## PbZn3Se2Te2 [R3m, rhombohedral]
LDA results
remark: doubtful
electron band mass: 0.49 mₑ

## PbGe3O8 [P2/m]
PBEsol+U results
electron band mass: 0.20 mₑ

## Be3Zn5S7Se [P3m1]
PBEsol results
electron band mass: 0.23 mₑ

## NaLi5TePo2 [Imm2, orthorhombic]
r²SCAN results
electron band mass: 0.21 mₑ